| compound | symmetry | system | functional | result |
|---|---|---|---|---|
| Hf2TiS3Se3 | - | two-dimensional crystal, +1% in-plane biaxial strain | HSE06 | computed Eg 1.3 eV |
| CsLi3S2 | P-3m1 | - | PBE+U | me* 0.44 m0 |